Calculated properties

Q: What does HISS give for W2Mo3S6Se4 [Cm]?
A: The computed widest gap near the Fermi level is 1.535 eV and the computed gap between filled and empty levels is 1.535 eV.

Q: What does LDA give for a neutral La vacancy (site 2 of 4) in H-type La2Si2O7 [P-1] (44-atom cell)?
A: The computed widest gap near the Fermi level is 3.998 eV and the computed gap between filled and empty levels is 0.044 eV.

Task: estimate the HSE06+D3(BJ) result for Cl replacing S (site 1 of 5) in monoclinic Sn$_3$PtS$_5$Se$_3$ [Pm] (1 of 10 replaced).
Answer: computed widest gap near the Fermi level 1.126 eV and computed gap between filled and empty levels 0.000 eV

Task: estimate the PBEsol result for Bi replacing Te (site 2 of 3) in triclinic ordered KSbSe$_{0.5}$Te$_{1.5}$ [P1] (1 of 12 replaced) (remark: doubtful).
Answer: computed widest gap near the Fermi level 0.417 eV